intermetallic Pd2Ni2Zn3 (001) surface (space group R-3m), 12.0 Å slab | GGA-PBEsol | density of states within about 0.2 eV of the Fermi level 0.559 states/eV per atom
TaVGe (space group Pnma), (010) surface, 3.4 Å film | GGA-PBEsol | density of states within about 0.2 eV of the Fermi level 0.907 states/eV per atom
ytterbium gold antimonide YbAuSb (space group P63mc), (10-10) face, 12.1 Å slab | r2SCAN meta-GGA (remark: doubtful: the average over energy may be far from the value at the Fermi level itself, and can even change the other way) | density of states within about 0.2 eV of the Fermi level 2.231 states/eV per atom
intermetallic Nb2Co3Ag (010) surface (space group Ama2), 4.1 Å slab | HSE06 hybrid DFT | density of states within about 0.2 eV of the Fermi level 0.410 states/eV per atom | spin polarisation near the Fermi level -24.49 % | largest spin moment on one atom 2.190 μB